Computed values

| Formula | Space group | Case | Theory | Result |
|---|---|---|---|---|
| Sr₂NiAuN | No. 123 | - | DFT (r2SCAN) | resistivity ρ at 300 K 15.8 μΩ·cm |
| Sr₂N₂Cl | No. 15 | (001)-plane biaxial strain: -3% | DFT (r2SCAN) | maximum distance from N to its first-shell neighbors 1.310 Å; out-of-plane strain normal to (001) 1.886 % |
| Cs₂AgScCl₆ | No. 225 | - | mTASK | calculated bandgap energy 4.30 eV |
| BaCdO₂ | No. 62 | - | r2SCAN+D4 | E_form -2.09 eV per atom |